Simulation summary

Formula & Symmetry & Functional & Electronic permittivity by r2SCAN \\
\hline
Pb2Bi2Cu2O4TeSe & Pmma & r²SCAN & 11.18 \\